Computed values

Cu on Ir's site at the coherent twin boundary on (111) in Ir in Fm-3m was studied in RPBE on r2SCAN geometries (remark: not checked against measurements), where its segregation energy at the site closest to the fault plane (negative = bound) equals -0.168 eV.
S on C's site at the double Shockley stacking fault (6,2) on (0001) in SiC in P6_3mc (4H polytype, Zhdanov symbol read towards the Si-terminated face, charge state q = 0) was studied in PBEsol on rescaled r2SCAN geometries (VASP) (remark: not checked against measurements; the charge may not stay on the guest; a lower structure may be missing), where its ΔE_seg = E(site nearest fault plane) − E(bulk hexagonal site) equals -1.202 eV.
Interstitial Na at the prismatic stacking fault on (11-20) in AlN in P6_3mc (R = 1/2[1-101], q = +1) was studied in PBEsol on r2SCAN geometries (remark: not checked against measurements), where its segregation energy for the most stable site in the planar fault, with negative values meaning binding equals -3.102 eV.
Within BEEF-vdW on rescaled rev-vdW-DF2 geometries, Ag in place of one Co atom 0.1 Å below the Co/Si-terminated CoSi(100) surface (remark: the same calculation in rev-vdW-DF2 missed its lab check on pure metals) is found to have a solute segregation energy (zero at the corresponding site 4.3 Å deep, negative where this site is more stable) of -2.34 eV.
Within PBEsol on r2SCAN geometries, Pd on Ru's site at the I1 stacking fault on (0001) in Ru in P6_3/mmc (remark: not checked against measurements; the reference site may not be converged) is found to have a segregation energy at the site closest to the fault plane (negative = bound) of -0.269 eV.
Within RPBE on r2SCAN geometries, P on Cu's site at the coherent twin boundary on (111) in Cu in Fm-3m (remark: not checked against measurements) is found to have a segregation energy at the site closest to the fault plane (negative = bound) of -0.066 eV.
Ca on W's site at the coherent twin boundary on (112) in W in Im-3m was studied in DFT (r2SCAN) (remark: not checked against measurements; the reference site may not be converged), where its segregation energy at the site closest to the fault plane (negative = bound) equals -0.176 eV and its ΔE_seg (most favorable site near the fault, negative = segregation favored) equals -0.339 eV.
Sb on As's site at the intrinsic stacking fault on (111) in GaAs in F-43m (defect charge of 0) was studied in HSE06 on r2SCAN geometries (VASP) (remark: not checked against measurements), where its segregation energy at the site closest to the fault plane (negative = bound) equals -0.023 eV.